Simulation summary

low-density non-crystalline InGaZnO4 (mass density 5.24 g/cm³), O atom (bonded to 1 In, 1 Ga and 2 Zn; 3.52 Å from the defect) at an O vacancy (charge 0; the missing O was bonded to 1 Ga and 2 Zn; nearest metals Ga at 1.6 Å, Zn at 1.7 Å, Zn at 2.1 Å, Zn at 2.9 Å and Ga at 3.0 Å) by LAK on r2SCAN geometries (remark: such values missed their lab check; a learned potential made the glass; includes a lasting rearrangement of the glass) -> quadrupole coupling C_Q of ¹⁷O 1.15 MHz